DFT results

β-Si₃N₄(0001) functionalized with 6.0 NH₂ and 6.0 NH per square nanometer, reaction N-H* + SiMe2Cl2 → N-SiMe2Cl* + HCl (first ligand exchange), 1.50 nm² cell / HSE06-D3(BJ)//r2SCAN+rVV10 (remark: not checked against measurements) / adsorption energy before reaction (negative if bound): -0.53 eV
Ge(100)-2×1 with both atoms of every dimer capped by a single H, reaction Ge-H* + Ti(OiPr)4 → Ge-OiPr* + TiH(OiPr)3 (ligand's swap with surface hydrogen), 1.28 nm² cell / HSE06-D3(BJ)//r2SCAN+rVV10 (remark: not checked against measurements) / adsorption energy before reaction (negative if bound): -0.98 eV / reaction energy (from the separated reactants to the separated products): 1.26 eV / reaction energy (from the separated reactants to the separated products, at the best site found): 1.13 eV / reaction energy (from the separated reactants to the adsorbed products, before desorption): 0.21 eV / desorption energy of the gaseous product: 1.05 eV
otherwise H-terminated InN(0001), reaction H2(g) + C2H5* → H* + C2H6(g) (exchange with a surface group; the molecule's H atom bonds to the surface group's C atom, and the rest of the molecule stays on the surface) at a surface In atom, H on three top atoms in four, a neighbouring In bears H, 1.30 nm² cell / RPBE//r2SCAN+rVV10 (remark: not checked against measurements) / adsorption energy before reaction (negative if bound): 0.02 eV / reaction energy (from the separated reactants to the separated products): -0.64 eV / reaction energy (from the separated reactants to the adsorbed products, before desorption): -0.51 eV / desorption energy of the gaseous product: -0.13 eV
hydroxylated wurtzite ZnO(0001), with 5.6 bridging OH per nm², reaction OH* + N2H4 → NHNH2* + H2O (surface group's replacement), 1.08 nm² cell / rev-vdW-DF2//r2SCAN+rVV10 (remark: not checked against measurements; a more strongly bound state lies off this path; the polar slab has an unscreened field) / adsorption energy before reaction (negative if bound): -1.42 eV